Formula  Space group  Case  Functional  Result
ordered Ti3In0.75Al0.25  P4/mmm, no. 123  -  r²SCAN  field gradient Vzz (Al) -0.20 ×10²¹ V/m²; field gradient's asymmetry (Al) 0.00; quadrupole coupling size (Al) 0.710 MHz; highest NQR line (Al) 0.213 MHz
Bi2InS4F  C2/m  -  HSE  calculated band gap 2.52 eV
Ca-Cu-Ga compound Ca2Cu7Ga  P-4m2, no. 115  -  r²SCAN  unscreened plasma energy of free electrons 5.54 eV; least unscreened plasma energy over polarisations 4.84 eV; lowest plasmon 11.23 eV; plasmonic quality −ε1/ε2 at 633 nm 1.7; sunlight absorbed by an opaque piece 24 %; daylight through a 10 nm film 40 %
MnFeCoGe  F-43m  -  r²SCAN  electrons per atom (filled shells, Mn 3d) 5.8; band centre from the Fermi level (filled shells, Mn 3d) -2.43 eV; electrons per atom (filled shells, Fe 3d) 7.1; band centre from the Fermi level (filled shells, Fe 3d) -1.63 eV; electrons per atom (filled shells, Co 3d) 8.0; band centre from the Fermi level (filled shells, Co 3d) -1.94 eV
Hg2O2HBr  Cmmm  -  r²SCAN  r2SCAN gap without the coupling 1.36 eV
Sr-Ag-Au compound Sr2AgAu7  P-4m2, no. 115  -  r²SCAN  volume 22.6 Å³/atom
Zn2V3O8 (zinc vanadium oxide)  C2/m, no. 12  -  r2SCAN+U  electrons per atom (filled shells, Zn 3d) 9.9; band centre from the valence band top (filled shells, Zn 3d) -5.45 eV; electrons per atom (filled shells, V 3d) 2.9; band centre from the valence band top (filled shells, V 3d) -3.55 eV; electrons per atom (filled shells, O 2p) 5.0; band centre from the valence band top (filled shells, O 2p) -3.92 eV
Sr-Y-Sn compound Sr3YSn12  P4/mmm, no. 123  -  r²SCAN  states at the Fermi level 0.40 per eV per atom
GaPoSn  R-3m, no. 166  -  r2SCAN+rVV10  calculated band gap 0.00 eV
FeO3SSr2  P4/nmm, no. 129  -  r²SCAN  interband ε2 (0.5 eV) 7.1; interband ε2 (0.75 eV) 3.6; interband ε2 (1 eV) 3.4; interband ε2 (1.25 eV) 3.6; interband ε2 (1.5 eV) 4.6; interband ε2 (2 eV) 7.2
BiMnWO6 (bismuth manganese tungsten oxide)  Cc, no. 9  -  HSE  calculated least direct gap 2.72 eV; calculated band gap with spin-orbit coupling 2.57 eV
V-Mn-Ga compound V2Mn3Ga  Cmmm, no. 65  -  r²SCAN  quadrupole coupling size (Ga) 16.5 MHz; highest NQR line (Ga) 8.35 MHz
Au2S  P4/nmm  -  r2SCAN+rVV10  energy of formation 0.07 eV/atom
La2RuB10 (lanthanum ruthenium boride)  Pbam, no. 55  99Ru Mössbauer spectrum  r²SCAN  isomer shift against Ru metal (Ru) -0.05 mm/s; quadrupole coupling (Ru) -0.34 mm/s; field gradient Vzz (Ru) -4.37 ×10²¹ V/m²; field gradient's asymmetry (Ru) 0.32
Sc-Ag-Zn-Ga compound Sc4AgZn2Ga  R-3m, no. 166  -  r²SCAN  mean Bader basin volume (Sc) 12.2 Å³; mean Bader basin volume (Ag) 27.6 Å³; mean Bader basin volume (Zn) 23.7 Å³; mean Bader basin volume (Ga) 27.5 Å³
Ca3Na2O10Si3  C2/c, no. 15  -  r²SCAN  bulk modulus 80 GPa